First-principles data

As measured, AlN (P63mc) has a thermal conductivity of 285 W/(m K) (300 K). As measured, AlN (phase not stated) has a thermal conductivity of 180 W/(m K) (ceramic, sintered with 8% Y2O3, yttrium aluminate second phase). We ran GGA-PBEsol on rhombohedral aluminium nitride (R3m, No. 160) and found that its lowest q = 0 optical phonon frequency ν$_{opt}$ (minus sign if imaginary) is 136.5 1/cm, its lattice thermal conductivity at 300 K, averaged over x, y and z is 206.7 W/m·K, its κ$_{L}$ perpendicular to c at 300 K is 229.6 W/m·K and its average κ$_{L}$ at 300 K (isotopically pure) is 206.9 W/m·K. When rhombohedral BeHgCd$_{2}$S$_{4}$ (R3m, No. 160) (on the lattice of BeHgZn2S4) is calculated with r²SCAN, the lowest q = 0 optical phonon frequency ν$_{opt}$ (minus sign if imaginary) is -32.90 1/cm, the direction-averaged optical dielectric constant is 6.085 and the isotropically averaged refractive index n(λ → ∞) is 2.467. When tetragonal Ti$_{4}$Fe (I4/m, No. 87) (at 3 GPa) is calculated with HSE, the lowest q = 0 optical phonon frequency ν$_{opt}$ (minus sign if imaginary) is -28.69 1/cm. When InGa2BAs4 (Pmm2) is calculated with r²SCAN, the lowest q = 0 optical phonon frequency ν$_{opt}$ (minus sign if imaginary) is 52.44 1/cm. We ran GGA-PBEsol on rhombohedral CsYTe$_{2}$ (R3m, No. 160) and found that its lowest q = 0 optical phonon frequency ν$_{opt}$ (minus sign if imaginary) is 52.57 1/cm, its direction-averaged optical dielectric constant is 6.859, its lattice thermal conductivity at 300 K, averaged over x, y and z is 1.726 W/m·K, its κ$_{L}$ perpendicular to c at 300 K is 1.937 W/m·K, its κ$_{ph}$ ∥ c at 300 K is 1.305 W/m·K and its average κ$_{L}$ at 300 K (isotopically pure) is 1.732 W/m·K. We ran GGA-PBEsol on cubic Ni$_{4}$InGe$_{3}$ (Im$\bar{3}$m, No. 229) (on the lattice of Ni4AlGe3) and found that its lowest q = 0 optical phonon frequency ν$_{opt}$ (minus sign if imaginary) is -28.58 1/cm. When GaAgFr2F6 (#225) is calculated with HSE03, the lowest q = 0 optical phonon frequency ν$_{opt}$ (minus sign if imaginary) is 57.04 1/cm. We ran GGA-PBEsol on orthorhombic Fe$_{6}$Al$_{3}$VSi$_{2}$ (Cmmm, No. 65) (-0.8% uniaxial strain along [001]) and found that its lowest q = 0 optical phonon frequency ν$_{opt}$ (minus sign if imaginary) is 185.0 1/cm. When CuNiGe3O8 (Cm) (-2.25% biaxial strain in the (100) plane) is calculated with GGA-PBEsol, the lowest q = 0 optical phonon frequency ν$_{opt}$ (minus sign if imaginary) is 151.2 1/cm. We ran GGA-PBEsol on orthorhombic MgCdCu$_{4}$O$_{6}$ (Pmm2, No. 25) and found that its lowest q = 0 optical phonon frequency ν$_{opt}$ (minus sign if imaginary) is 75.89 1/cm. We ran PET-OMAD-S (machine-learned potential) on In5GaS8 (I-4) (at 2 GPa) and found that its lowest q = 0 optical phonon frequency ν$_{opt}$ (minus sign if imaginary) is 26.35 1/cm. When CaZn2Sn (Fm-3m) is calculated with BEEF-vdW, the lowest q = 0 optical phonon frequency ν$_{opt}$ (minus sign if imaginary) is 91.69 1/cm. When orthorhombic TiW$_{3}$CN$_{3}$ (Amm2, No. 38) is calculated with MACE-MPA-0 (machine-learned potential), the lowest q = 0 optical phonon frequency ν$_{opt}$ (minus sign if imaginary) is 123.0 1/cm. When triclinic zinc metagermanate (P$\bar{1}$, No. 2) (on the lattice of ZnTiO3) is calculated with r²SCAN, the lowest q = 0 optical phonon frequency ν$_{opt}$ (minus sign if imaginary) is 86.76 1/cm, the direction-averaged optical dielectric constant is 3.227 and the isotropically averaged refractive index n(λ → ∞) is 1.796. When monoclinic Nb$_{9}$Fe$_{2}$Ru (C2/m, No. 12) (+2% biaxial strain in the (001) plane) is calculated with SevenNet-0 (machine-learned potential), the lowest q = 0 optical phonon frequency ν$_{opt}$ (minus sign if imaginary) is 22.67 1/cm. We ran PET-OMat-S (machine-learned potential) on monoclinic Hg$_{2}$Ge$_{2}$Sb$_{3}$As (C2, No. 5) and found that its lowest q = 0 optical phonon frequency ν$_{opt}$ (minus sign if imaginary) is 19.88 1/cm. When MgSiO3 post-perovskite (Cmcm) (+1.12% shear strain between [010] and [100]) is calculated with r²SCAN, the lowest q = 0 optical phonon frequency ν$_{opt}$ (minus sign if imaginary) is 206.1 1/cm. We ran HSE on hexagonal InVSe$_{2}$ (P$\bar{6}$m2, No. 187) (+0.75% shear strain between [0001] and [1-100]) and found that its lowest q = 0 optical phonon frequency ν$_{opt}$ (minus sign if imaginary) is 23.57 1/cm. We ran r²SCAN on orthorhombic MgCd$_{2}$Zn$_{2}$Se$_{5}$ (Imm2, No. 44) (on the lattice of MgCd2Zn2S5) and found that its lowest q = 0 optical phonon frequency ν$_{opt}$ (minus sign if imaginary) is -25.26 1/cm, its direction-averaged optical dielectric constant is 5.894 and its isotropically averaged refractive index n(λ → ∞) is 2.428. We ran GGA-PBEsol on orthorhombic yttrium indate (at 1.5 GPa) and found that its lowest q = 0 optical phonon frequency ν$_{opt}$ (minus sign if imaginary) is 11.44 1/cm, its direction-averaged optical dielectric constant is 4.652 and its isotropically averaged refractive index n(λ → ∞) is 2.157. When Zr6ScGa2N3 (C2/m) is calculated with GGA-PBEsol, the lowest q = 0 optical phonon frequency ν$_{opt}$ (minus sign if imaginary) is 57.09 1/cm. When Zr$_{2}$AlC MAX phase (P6$_{3}$/mmc, No. 194) is calculated with r²SCAN, the lowest q = 0 optical phonon frequency ν$_{opt}$ (minus sign if imaginary) is 69.45 1/cm. When hexagonal LaRh$_{2}$Zn$_{3}$ (P6/mmm, No. 191) (-1% uniaxial strain along [1-100]) is calculated with HSE, the lowest q = 0 optical phonon frequency ν$_{opt}$ (minus sign if imaginary) is 89.06 1/cm. When tetragonal ScAuO (P4/nmm, No. 129) is calculated with SevenNet-l3i5+D3(BJ) (machine-learned potential) (remark: doubtful: it relaxed to a cell whose proportions differ from the given one's by over 8%), the lowest q = 0 optical phonon frequency ν$_{opt}$ (minus sign if imaginary) is 50.24 1/cm.